First-principles data

## α-CdO4S, Ag_Cd defect, 1 out of 4
PBE+D3 results
remark: doubtful
net magnetic moment of the simulation cell (spin only): 0.333 μ_B
largest single-site spin moment (m_max): 0.164 μ_B

## As2Ga3P [P3m1], Ga_As^{0} defect (site 1 of 2), +0.5% equibiaxial strain in (0001) ∥ cubic {111}, supercell size: 24 atoms, pure elemental reservoirs
PBE results
remark: doubtful
ΔEf: 1.64 eV